Formula & Case & Functional & Remark & Result \\
\hline
reduced-density amorphous InGaZnO$_{4}$ (ρ = 4.75 g cm⁻³) & O atom (bonded to 1 In, 1 Ga and 1 Zn; 3.92 Å from the defect) (the lower in coupling of 2 such) at interstitial H (charge +1; as a hydroxyl; nearest metals Zn at 2.5 Å, Ga at 2.6 Å, Zn at 2.6 Å, In at 2.6 Å and In at 2.8 Å) & LAK on r2SCAN geometries & such values missed their lab check; a learned potential made the glass & ¹⁷O quadrupolar coupling constant C_Q 3.65 MHz \\
amorphous oxide with a metal composition of In:Ga:Zn = 4:2:3 & O atom (bonded to 4 In at 2.15 to 2.36 Å), undefected host, quenched structure no. 5 & r2SCAN & such values missed their lab check; a learned potential made the glass & ¹⁷O quadrupolar coupling constant C_Q 2.66 MHz; asymmetry η$_{Q}$ of the quadrupole coupling tensor 0.37 \\